At the HSE06 level, a neutral La-on-Y antisite in Na2LaYSe4 (P2/m) (32-atom cell) shows a theoretical maximum bandgap in the neighbourhood of the Fermi energy of 2.799 eV and a theoretical gap between the highest occupied and lowest unoccupied levels of 2.799 eV.